Simulation summary

Q: What does HSE06 give for Y2FePt3Si4 (P-4m2) (remark: without LO-TO splitting)?
A: The maximum zone-center phonon frequency (no LO-TO splitting) is 425 cm-1.

Task: estimate the LDA result for HfNbAg (I4mm).
Answer: DOS within ~0.2 eV of EF 0.689 states/eV per atom and mean Fermi velocity ⟨vF⟩ 4.002 10⁵ m/s

Task: estimate the HSE06 result for PbBPO5 (P3121) (+2.4% biaxial strain in the (10-10) plane, other dimensions held).
Answer: E_onset (α = 10 μm⁻¹) 6.309 eV, reflectivity R(λ = 589 nm) 8.152 %, real refractive index (589 nm) 1.799, extinction coefficient k at 589 nm 0.000, real refractive index (193 nm) 2.363 and extinction coefficient k at 193 nm 0.203

Task: estimate the r²SCAN result for K2BaPtO4 (I-4m2).
Answer: ΔHf -1.61 eV/atom

Q: What does HISS give for Mg2MnPN4 (Fmm2)?
A: The net magnetic moment μ is 0.00 μ_B/atom.

Q: What does r²SCAN give for Ta4VFe5 (P4/mmm) (remark: doubtful)?
A: The atomic volume is 14.1 Å³ per atom.

Task: estimate the PET-OMat-S (machine-learned potential) result for TiNi6Al (Pmm2).
Answer: B0 182 GPa

Q: What does HSE06+D3 give for CSe2 (Pbcn) (at a pressure of 2 GPa)?
A: The density ρ is 3.625 g/cc, the mean nearest-neighbour distance is 1.684 angstrom and the shortest distance between carbon and a neighbouring atom is 1.684 angstrom.

Task: estimate the PBEsol result for Pb2Zn2S3Te (Amm2) (at a pressure of 3 GPa).
Answer: atomic volume 25.3 Å³ per atom

Task: estimate the r²SCAN result for BaCaPb (Pnma).
Answer: a 8.951 angstrom, length of lattice vector b 5.355 angstrom, c-axis length 9.747 angstrom, density ρ 5.468 g/cc, mean nearest-neighbour distance 3.394 angstrom and shortest bond length from Ca to its first coordination sphere 3.280 angstrom

Q: What does PBEsol give for V3Al (Cmcm)?
A: The DOS within ~0.2 eV of EF is 0.756 states/eV per atom and the energy per atom referenced to the P63/mmc structure is -96.17 meV/atom.

In experiments on unstrained WC (P-6m2), the band gap is 0 eV (a metal, no gap).
Task: estimate the HSEsol result for hexagonal WC (-1.2% [1-100] uniaxial strain).
Answer: computed band gap 0.00 eV

As measured, USeAs (P4/nmm) has an ordered moment of 1.36 μB (for U, neutron diffraction).
Task: estimate the mBEEF result for USeAs (P4/nmm).
Answer: DOS within ~0.2 eV of EF 0.801 states/eV per atom, DOS spin polarization near EF 84.03 % and maximum spin magnetic moment on a single atom 2.539 μ_B

Q: What does AM05 give for TiTaCo (Fmmm)?
A: The DOS within ~0.2 eV of EF is 1.149 states/eV per atom.

Task: estimate the HSE06 result for Li3NbS2Se2 (Cmm2) ((100) in-plane biaxial strain of +0.8%).
Answer: atomic volume 29.8 Å³ per atom

Task: estimate the SevenNet-0 (machine-learned potential) result for Sr3In2O6 (I4/mmm).
Answer: atomic volume 16.3 Å³ per atom

Q: What does r²SCAN give for Cr4Zn2CN (P-3m1) (remark: without LO-TO splitting)?
A: The maximum zone-center phonon frequency (no LO-TO splitting) is 706 cm-1.

Task: estimate the HSE06 result for LuVPO (Pmma).
Answer: computed band gap 1.20 eV

Q: What does HSE06+D3 give for In2SnI6 (R3)?
A: The atomic volume is 46.1 Å³ per atom.

Task: estimate the r2SCAN+D3(BJ) result for Sb8S9 (R-3m).
Answer: a 3.926 angstrom, c-axis length 96.11 angstrom, density ρ 4.903 g/cc, mean nearest-neighbour distance 2.723 angstrom, shortest bond length from S to its first coordination sphere 2.658 angstrom and largest S–ligand distance in the first coordination shell 2.893 angstrom

Task: estimate the PBEsol result for Hg2Zn6SeSTe6 (Cm).
Answer: atomic volume 27.7 Å³ per atom

Task: estimate the TASK result for Ba2LaRuO6 (R-3) (-0.8% uniaxial strain along [1-100]).
Answer: net magnetic moment μ 0.30 μ_B/atom

Task: estimate the HSE06 result for HfPoSe4 (P2/m).
Answer: computed band gap 1.70 eV

Q: What does PET-MAD-S 1.6 (machine-learned potential) give for MgTaPd2 (Cmmm) (remark: without LO-TO splitting)?
A: The maximum zone-center phonon frequency (no LO-TO splitting) is 291 cm-1.